Computed values

r2SCAN+rVV10 run on 1T-platinum diselenide finished: V_zz(Se) = -7.29 ×10²¹ V/m², Se quadrupolar asymmetry parameter η_Q = 0.00
DFT-r2SCAN run on Sc₃Fe₂Ge₇ (Cmmm) finished: net magnetic moment μ = 0.0 μB/atom
r2SCAN+rVV10 run on LiCeIBr₄ (C2/m) finished: E above hull = 144 meV per atom, cohesive energy (E_coh) = 3.51 eV per atom, D_calc = 4.06 g/cm3, E_form (SOC) = -1.602 eV per atom
DFT-r2SCAN run on ScZr₂Cu (I4/mmm) finished: V_zz(Sc) = -0.05 ×10²¹ V/m², Sc quadrupolar asymmetry parameter η_Q = 0.00, absolute value of eQV_zz/h at the scandium nucleus = 0.270 MHz, highest ν_NQR(Sc) = 0.058 MHz, V_zz(Cu) = -2.17 ×10²¹ V/m², Cu quadrupolar asymmetry parameter η_Q = 0.00